According to DFT (LDA), the (11-20) face of rhombohedral AlAsBiGa (R3m) (10.8 Å thin film) (remark: doubtful: it includes the strain energy of another functional's geometry) has a surface energy of 0.53 J/m2. According to PET-OMAD-S (machine-learned potential), the (11-20) surface of Al2CTe (R3m) (3.6 Å film) has a surface energy of 0.54 J/m2. At the DFT (PBE) level, the (0001) face of hexagonal O3Y2 (P-3m1) (17.7 Å thin film) shows a surface energy of 0.71 J/m2. In the lab, O3Y2 (cubic, Ia-3) shows a mean surface energy of 1.66 J/m² (surface enthalpy). According to PBE+D3, the (11-20) surface of BAlP2 (R3m) (7.0 Å film) (remark: doubtful: it includes the strain energy of another functional's geometry) has a surface energy of 0.89 J/m2.